Simulation summary

* Au2ZnAl2 [Pmmn, no. 59]: DFT (r2SCAN) V/N 17.2 Å³ per atom
* Ti4C2SnPb [P2/m, no. 10]: DFT (LDA) V/N 14.7 Å³ per atom